First-principles data

* Zr5NiSb3 (P63/mcm, no. 193): DFT (PBEsol) electronic density of states near the Fermi level (within about 0.4 eV) 0.664 states/eV per atom
* In5Al2P7 (P1, no. 1), Cd-for-In substitution (Cd_In) (site 3 of 5), substitution level 1/10: MACE-MPA-0 (machine-learned potential) substitution energy E_sub 0.34 eV
* Sc2GeSe (R-3m, no. 166), (10-10) face, 6.6 Å thick film: BEEF-vdW electronic density of states near the Fermi level (within about 0.2 eV) 0.652 states/eV per atom
* Pt5Ni (P-62m, no. 189): DFT (r2SCAN) electronic density of states near the Fermi level (within about 0.2 eV) 1.193 states/eV per atom, DOS spin polarization near E_F -36.96 %, largest atomic spin magnetic moment 1.108 μB
* NaAg2TlSe2 (P-3m1), (11-20) surface, 11.1 Å film: hybrid DFT (HSE06) specific surface energy 0.29 J m-2
* ZrAg5 (C2/m, no. 12), (110) face, 11.0 Å thick film: r2SCAN+SOC electronic density of states near the Fermi level (within about 0.2 eV) 0.484 states/eV per atom
* Sc2NiIn (P4/mmm, no. 123), neutral C interstitial (C_i), 32-atom cell, chemical potentials of the pure elements: PET-OMAD-S (machine-learned potential) E_form -0.56 eV
* Zr2Ti5NiSi8 (Pm, no. 6), neutral Zr vacancy (V_Zr) (5-fold site), 32-atom cell, chemical potentials of the pure elements: PET-MAD-S 1.6 (machine-learned potential) E_form 3.48 eV
* rhombohedral perovskite LaGaO3, neutral La vacancy (V_La), 30-atom cell, chemical potentials of the pure elements: PBEsol+D3 (remark: doubtful: it includes the strain energy of another functional's geometry) E_form 13.69 eV
* MgPtAs (F-43m, no. 216): hybrid DFT (HSE06) electronic density of states near the Fermi level (within about 0.4 eV) 0.378 states/eV per atom
* Hf2NbAl (P4/mmm), neutral Nb-on-Hf antisite, 32-atom cell: hybrid DFT (HSE06) electronic density of states near the Fermi level (within about 0.4 eV) 0.693 states/eV per atom
* Ti3MoCo2, slab cut parallel to the (101) plane, approximately 9 Å thick, {310} in cubic notation, with iridium replacing the outermost cobalt: DFT (LDA) electronic density of states near the Fermi level (within about 0.2 eV) 1.184 states/eV per atom, largest atomic spin magnetic moment 0.001 μB
* Hf3Zr3VBi2 (P31m), neutral V interstitial, 27-atom cell: r2SCAN+D3(BJ)-ATM+SOC (remark: doubtful: the average over energy may be far from the value at the Fermi level itself, and can even change the other way) electronic density of states near the Fermi level (within about 0.4 eV) 0.788 states/eV per atom
* MgSnP2O8 (C2/m), Bi substituting for Sn, 1 in 4: DFT (LDA) total spin moment per cell 0.976 μB, largest atomic spin magnetic moment 0.191 μB
* MgCr5Se8 (I-4m2, no. 119): DFT (PBEsol) a-axis lattice constant 7.446 angstrom, unit-cell edge length c 10.52 angstrom
* ScTl5S4 (C2/m, no. 12), two-dimensional (2D) nanosheet, 1L nanosheet: hybrid DFT (HSE06) electron affinity 3.61 eV